Simulation summary

clean Co(0001) surface, surface Co atom (bonded to H and 9 Co, and to Si of the adsorbate; 0.1 Å above the adsorbate-free surface's top heavy atom) beside the adsorbed product of the step SiH2Cl* → SiH2* + Cl* (earlier: SiH2Cl2 dissociates at its bond to Cl), at a coverage of 1.19/nm² by r2SCAN ΔSCF on r2SCAN+rVV10 geometries (remark: its lab check passed, but had no case like this; its calibration, in a metal, may not carry over; the product may have lower forms; about the mean of a spin-split line) -> Co 2p3/2 core-level binding energy relative to EF (calibrated against one experimental peak) 778.40 eV